Simulation summary

Crystal  System  Functional  Remark  Result
an isolated pair of neutral Cr and Re atoms  lowest electronic state found, relative to the separate atoms  scalar-relativistic PBE0  not checked against measurements  interaction energy (0.7 Å apart) 674.3 eV; interaction energy (0.8 Å apart) 376.0 eV; interaction energy (0.9 Å apart) 214.6 eV
isolated neutral Na–Ga atom pair  lowest-energy electronic solution found, vs. two non-interacting atoms  scalar-relativistic r2SCAN  not checked against measurements  interaction energy (1 Å apart) 54.47 eV; interaction energy (1.1 Å apart) 34.60 eV; interaction energy (1.2 Å apart) 22.76 eV; interaction energy (1.3 Å apart) 15.45 eV; interaction energy (1.4 Å apart) 10.76 eV; interaction energy (1.5 Å apart) 7.624 eV
isolated neutral C–I atom pair  lowest-energy electronic solution found, vs. two non-interacting atoms  scalar-relativistic r2SCAN  not checked against measurements  interaction energy (0.5 Å apart) 693.6 eV; interaction energy (0.6 Å apart) 399.4 eV; interaction energy (0.7 Å apart) 241.3 eV; interaction energy (0.8 Å apart) 152.9 eV; interaction energy (0.9 Å apart) 99.72 eV; interaction energy (1 Å apart) 65.21 eV
isolated neutral Ar–Ga atom pair  lowest-energy electronic solution found, vs. two non-interacting atoms  scalar-relativistic PBE0  not checked against measurements  interaction energy (1.1 Å apart) 61.71 eV; interaction energy (1.2 Å apart) 41.79 eV; interaction energy (1.3 Å apart) 28.31 eV; interaction energy (1.4 Å apart) 19.26 eV; interaction energy (1.5 Å apart) 13.21 eV; interaction energy (1.6 Å apart) 9.144 eV
isolated neutral Lu–Os atom pair  lowest-energy electronic solution found, vs. two non-interacting atoms  scalar-relativistic Hartree-Fock  not checked against measurements; lacks spin-orbit coupling, which matters here  interaction energy (1.8 Å apart) 5.379 eV; interaction energy (2 Å apart) 2.084 eV
isolated neutral F–Hf atom pair  lowest-energy electronic solution found, vs. two non-interacting atoms  scalar-relativistic PBE0  not checked against measurements  interaction energy (0.5 Å apart) 939.2 eV; interaction energy (0.6 Å apart) 509.9 eV; interaction energy (0.7 Å apart) 282.4 eV
isolated neutral Sr–Xe atom pair  lowest-energy electronic solution found, vs. two non-interacting atoms  scalar-relativistic Hartree-Fock  not checked against measurements  interaction energy (2.4 Å apart) 4.260 eV; interaction energy (2.6 Å apart) 2.519 eV; interaction energy (2.8 Å apart) 1.559 eV; interaction energy (3 Å apart) 1.022 eV; interaction energy (3.25 Å apart) 0.652 eV; interaction energy (3.5 Å apart) 0.442 eV
isolated neutral Se–Ba atom pair  lowest-energy electronic solution found, vs. two non-interacting atoms  scalar-relativistic CCSD(T)  not checked against measurements  interaction energy (0.7 Å apart) 926.4 eV; interaction energy (0.8 Å apart) 561.4 eV; interaction energy (0.9 Å apart) 354.0 eV; interaction energy (1 Å apart) 233.5 eV; interaction energy (1.1 Å apart) 158.6 eV; interaction energy (1.2 Å apart) 109.2 eV
isolated neutral Sn–Tl atom pair  lowest-energy electronic solution found, vs. two non-interacting atoms  scalar-relativistic LDA  not checked against measurements; lacks spin-orbit coupling, which matters here  interaction energy (2 Å apart) 2.423 eV; interaction energy (2.2 Å apart) -0.325 eV; interaction energy (2.4 Å apart) -1.742 eV; interaction energy (2.6 Å apart) -2.343 eV
isolated neutral Si–Zn atom pair  lowest-energy electronic solution found, vs. two non-interacting atoms  scalar-relativistic PBE0  not checked against measurements  interaction energy (0.2 Å apart) 8015.0 eV; interaction energy (0.25 Å apart) 5034.7 eV; interaction energy (0.3 Å apart) 3291.0 eV; interaction energy (0.35 Å apart) 2223.9 eV; interaction energy (0.4 Å apart) 1544.1 eV; interaction energy (0.45 Å apart) 1106.5 eV
isolated neutral In–Sn atom pair  lowest-energy electronic solution found, vs. two non-interacting atoms  scalar-relativistic r2SCAN  not checked against measurements  interaction energy (0.8 Å apart) 689.7 eV; interaction energy (0.9 Å apart) 439.1 eV; interaction energy (1 Å apart) 283.1 eV; interaction energy (1.1 Å apart) 182.0 eV; interaction energy (1.2 Å apart) 116.8 eV; interaction energy (1.3 Å apart) 74.99 eV
isolated neutral Fe–Kr atom pair  lowest-energy electronic solution found, vs. two non-interacting atoms  scalar-relativistic MP2  not checked against measurements; less sure, as one determinant describes the pair poorly; far from CCSD(T), as second order isn't enough  interaction energy (1.5 Å apart) 13.00 eV
an isolated pair of neutral Al and P atoms  lowest electronic state found, relative to the separate atoms  scalar-relativistic MP2  not checked against measurements  interaction energy (1.5 Å apart) 5.395 eV; interaction energy (1.6 Å apart) 2.448 eV; interaction energy (1.8 Å apart) -0.666 eV; interaction energy (2 Å apart) -1.669 eV
an isolated pair of neutral V and Sr atoms  lowest electronic state found, relative to the separate atoms  scalar-relativistic PBE0  not checked against measurements  interaction energy (0.25 Å apart) 9169.5 eV; interaction energy (0.3 Å apart) 6050.2 eV; interaction energy (0.35 Å apart) 4140.3 eV; interaction energy (0.4 Å apart) 2836.1 eV; interaction energy (0.45 Å apart) 2015.0 eV; interaction energy (0.5 Å apart) 1481.9 eV
an isolated pair of neutral Li and O atoms  lowest electronic state found, relative to the separate atoms  scalar-relativistic PBE0  not checked against measurements  interaction energy (0.6 Å apart) 40.06 eV; interaction energy (0.7 Å apart) 26.36 eV; interaction energy (0.8 Å apart) 16.50 eV; interaction energy (0.9 Å apart) 8.998 eV; interaction energy (1 Å apart) 3.965 eV; interaction energy (1.1 Å apart) 0.769 eV
isolated neutral S–Kr atom pair  lowest-energy electronic solution found, vs. two non-interacting atoms  scalar-relativistic ωB97M-V  not checked against measurements  interaction energy (0.2 Å apart) 10714.9 eV; interaction energy (0.25 Å apart) 6582.9 eV; interaction energy (0.3 Å apart) 4279.9 eV; interaction energy (0.35 Å apart) 2938.3 eV; interaction energy (0.4 Å apart) 2114.7 eV; interaction energy (0.45 Å apart) 1565.9 eV
isolated neutral Na–Rh atom pair  lowest-energy electronic solution found, vs. two non-interacting atoms  scalar-relativistic CCSD(T)  not checked against measurements  interaction energy (0.25 Å apart) 5641.9 eV; interaction energy (0.3 Å apart) 3678.9 eV; interaction energy (0.35 Å apart) 2534.3 eV; interaction energy (0.4 Å apart) 1821.1 eV; interaction energy (0.45 Å apart) 1327.6 eV; interaction energy (0.5 Å apart) 967.8 eV
isolated neutral Rb–Ru atom pair  lowest-energy electronic solution found, vs. two non-interacting atoms  scalar-relativistic r2SCAN  not checked against measurements  interaction energy (0.3 Å apart) 9926.7 eV; interaction energy (0.35 Å apart) 6678.7 eV; interaction energy (0.4 Å apart) 4736.9 eV; interaction energy (0.45 Å apart) 3365.7 eV; interaction energy (0.5 Å apart) 2402.7 eV; interaction energy (0.6 Å apart) 1327.5 eV
isolated neutral Mo–In atom pair  lowest-energy electronic solution found, vs. two non-interacting atoms  scalar-relativistic r2SCAN  not checked against measurements  interaction energy (2.4 Å apart) -0.380 eV; interaction energy (2.6 Å apart) -0.788 eV
an isolated pair of neutral Tc and Tl atoms  lowest electronic state found, relative to the separate atoms  scalar-relativistic MP2  not checked against measurements  interaction energy (0.8 Å apart) 748.9 eV; interaction energy (0.9 Å apart) 454.1 eV; interaction energy (1 Å apart) 284.4 eV
isolated neutral Al–Ar atom pair  lowest-energy electronic solution found, vs. two non-interacting atoms  scalar-relativistic MP2  not checked against measurements; less sure, as one determinant describes the pair poorly  interaction energy (0.3 Å apart) 2108.1 eV
isolated neutral Be–Ar atom pair  lowest-energy electronic solution found, vs. two non-interacting atoms  scalar-relativistic Hartree-Fock  not checked against measurements  interaction energy (0.7 Å apart) 100.0 eV; interaction energy (0.8 Å apart) 68.49 eV; interaction energy (0.9 Å apart) 46.11 eV; interaction energy (1 Å apart) 30.64 eV; interaction energy (1.1 Å apart) 20.35 eV; interaction energy (1.2 Å apart) 13.65 eV
isolated neutral Mo–Os atom pair  lowest-energy electronic solution found, vs. two non-interacting atoms  scalar-relativistic Hartree-Fock  not checked against measurements; lacks spin-orbit coupling, which matters here  interaction energy (1.1 Å apart) 140.1 eV; interaction energy (1.2 Å apart) 85.85 eV; interaction energy (1.3 Å apart) 52.26 eV; interaction energy (1.4 Å apart) 31.92 eV; interaction energy (1.5 Å apart) 19.73 eV; interaction energy (1.6 Å apart) 12.44 eV
isolated neutral Y–Pd atom pair  lowest-energy electronic solution found, vs. two non-interacting atoms  scalar-relativistic MP2  not checked against measurements  interaction energy (0.3 Å apart) 10674.2 eV; interaction energy (0.45 Å apart) 3611.5 eV; interaction energy (0.5 Å apart) 2610.6 eV; interaction energy (0.6 Å apart) 1479.9 eV; interaction energy (0.7 Å apart) 887.3 eV; interaction energy (0.8 Å apart) 532.4 eV
isolated neutral Ru–Hg atom pair  lowest-energy electronic solution found, vs. two non-interacting atoms  scalar-relativistic ωB97M-V  not checked against measurements  interaction energy (0.9 Å apart) 446.3 eV; interaction energy (1 Å apart) 277.3 eV; interaction energy (1.1 Å apart) 177.4 eV; interaction energy (1.2 Å apart) 115.9 eV; interaction energy (1.3 Å apart) 76.59 eV; interaction energy (1.4 Å apart) 50.93 eV
an isolated pair of neutral Ar and Tc atoms  lowest electronic state found, relative to the separate atoms  scalar-relativistic PBE0  not checked against measurements  interaction energy (0.6 Å apart) 809.3 eV; interaction energy (0.7 Å apart) 494.3 eV; interaction energy (0.8 Å apart) 305.7 eV; interaction energy (0.9 Å apart) 187.4 eV; interaction energy (1 Å apart) 118.3 eV; interaction energy (1.1 Å apart) 76.75 eV
an isolated pair of neutral Se and Xe atoms  lowest electronic state found, relative to the separate atoms  scalar-relativistic r2SCAN  not checked against measurements  interaction energy (0.3 Å apart) 10737.4 eV; interaction energy (0.35 Å apart) 7314.5 eV; interaction energy (0.4 Å apart) 5090.3 eV; interaction energy (0.45 Å apart) 3591.6 eV; interaction energy (0.5 Å apart) 2622.9 eV; interaction energy (0.6 Å apart) 1505.4 eV
isolated neutral Be–Ru atom pair  lowest-energy electronic solution found, vs. two non-interacting atoms  scalar-relativistic LDA  not checked against measurements  interaction energy (1.5 Å apart) -1.040 eV; interaction energy (1.6 Å apart) -2.173 eV; interaction energy (1.8 Å apart) -3.092 eV
isolated neutral O–F atom pair  lowest-energy electronic solution found, vs. two non-interacting atoms  scalar-relativistic LDA  not checked against measurements; the basis may hold a barely bound electron too tightly  interaction energy (0.7 Å apart) 45.22 eV
isolated neutral Nb–Xe atom pair  lowest-energy electronic solution found, vs. two non-interacting atoms  scalar-relativistic ωB97M-V  not checked against measurements  interaction energy (2.4 Å apart) 1.065 eV; interaction energy (2.6 Å apart) 0.317 eV; interaction energy (2.8 Å apart) 0.037 eV; interaction energy (3 Å apart) -0.044 eV
isolated neutral Ne–Ca atom pair  lowest-energy electronic solution found, vs. two non-interacting atoms  scalar-relativistic MP2  not checked against measurements  interaction energy (0.125 Å apart) 10094.0 eV; interaction energy (0.15 Å apart) 7397.5 eV; interaction energy (0.2 Å apart) 4294.6 eV; interaction energy (0.25 Å apart) 2689.5 eV; interaction energy (0.3 Å apart) 1800.1 eV; interaction energy (0.35 Å apart) 1276.8 eV
isolated neutral Li–Zr atom pair  lowest-energy electronic solution found, vs. two non-interacting atoms  scalar-relativistic Hartree-Fock  not checked against measurements  interaction energy (0.8 Å apart) 73.20 eV; interaction energy (0.9 Å apart) 48.77 eV; interaction energy (1 Å apart) 32.63 eV; interaction energy (1.1 Å apart) 21.95 eV; interaction energy (1.2 Å apart) 14.97 eV; interaction energy (1.3 Å apart) 10.30 eV